First-principles data

crystal; symmetry; system; lab value; functional; result
cadmium metastannate; R-3; external pressure of 10 GPa; CdSnO3 (ilmenite, R-3) at ambient pressure: band gap = 3.07 eV; SCAN0; theoretical smallest direct gap 4.248 eV
C4S6; P21/c; -3% (010) biaxial strain; -; HSE06+D3; "theoretical smallest direct gap 2.538 eV; energy relative to the unstrained cell 1.001 meV/atom; mean in-plane stress, positive in tension -0.237 GPa"
CIn4Cl6O; R3m; external pressure of 1 GPa; -; optB88-vdW; theoretical smallest direct gap 1.814 eV
Cs2UO4; Cmmm; +3% uniaxial strain along [100], other dimensions held; -; DFT (r2SCAN); theoretical smallest direct gap 2.291 eV
KTlBr2; R-3m; -; -; SOGGA11-X; "theoretical smallest direct gap 5.644 eV; shear modulus (Hill average) 7.51 GPa; Young's modulus (Hill average) 19.77 GPa; elastic constant C11 26.99 GPa; elastic constant C12 11.04 GPa; elastic constant C13 15.15 GPa"
NaAgI6; P-1; (001) in-plane biaxial strain of +1.5%, no out-of-plane cell relaxation; -; DFT (PBEsol); theoretical smallest direct gap 0.408 eV
Hg3HfSe2Br6; P21/c; under +3.38% shear between [100] and [010]; -; rSCAN; theoretical smallest direct gap 2.394 eV
Pb5CdSe3Te3; P3m1; -4.5% (11-20) biaxial strain; -; hybrid DFT (HSE06); "theoretical smallest direct gap 0.733 eV; hole mass (harmonic mean over directions) 0.219 m_e; mean in-plane stress, positive in tension -4.143 GPa"
ordered Ba3Mo0.5W0.5O6; R-3; (10-10) in-plane biaxial strain of +2%, no out-of-plane cell relaxation; -; hybrid DFT (HSE06); "theoretical smallest direct gap 3.968 eV; mean in-plane stress, positive in tension 3.516 GPa"
B2SbAs; Cm; [100] axis strained uniaxially by +2%; -; GW (G0W0 from r2SCAN); theoretical smallest direct gap 1.223 eV
NaBa2O6I; Fm-3m; -; -; DFT (PBEsol); theoretical smallest direct gap 2.451 eV
C8H6N2O2Te4; P-1; +2% (010) biaxial strain; -; HSE06+D3(BJ); "theoretical smallest direct gap 0.217 eV; energy relative to the unstrained cell 0.635 meV/atom; mean in-plane stress, positive in tension 0.187 GPa"